Calculated properties

Formula, Case, Method, Remark, Result
gaseous SnH3F⁻, "doublet, anion of: fluorotrihydridotin", ωB97X-D3(BJ), -, shortest Sn–H bond length (central atom to ligand) 1.747 Å; longest center-to-ligand Sn–H distance 1.852 Å; Sn–F distance 2.109 Å; θ_min(F–Sn–H) 93 °; largest fluorine–tin–hydrogen bond angle 163 °; smallest ∠(H–Sn–H) 97 °
gaseous SnH3(OMe)⁻, "doublet, anion of: trihydrido(methoxo)tin", ωB97X-D3(BJ), the ion is at best metastable, shortest Sn–H bond length (central atom to ligand) 1.744 Å; longest center-to-ligand Sn–H distance 1.855 Å; Sn–O distance 2.163 Å; smallest ∠(H–Sn–H) 97 °; maximum H-Sn-H angle 105 °; θ_min(H–Sn–O) 91 °
gaseous SnH3Et⁻, "doublet, anion of: ethyltrihydridotin", ωB97X-D3(BJ), the ion is at best metastable, shortest Sn–H bond length (central atom to ligand) 1.762 Å; longest center-to-ligand Sn–H distance 1.897 Å; Sn–C distance (center to ligand) 2.202 Å; θ_min(C–Sn–H) 91 °; largest carbon–tin–hydrogen bond angle 101 °; smallest ∠(H–Sn–H) 97 °